Computed values

KLiSi2O5 (space group P21) / DFT (r2SCAN) / highest vibration at Γ, without the longitudinal shift: 1099 cm⁻¹ / strongest Raman line between 700 and 1400 cm⁻¹: 1098 cm⁻¹ / scattering efficiency of the strongest Raman line between 700 and 1400 cm⁻¹: 6.9 10⁻⁹ per cm and steradian / share of the strongest Raman line between 700 and 1400 cm⁻¹ in the spectrum's area: 10 % / scattering efficiency of all the Raman lines between 700 and 1400 cm⁻¹, longitudinal ones aside: 14.6 10⁻⁹ per cm and steradian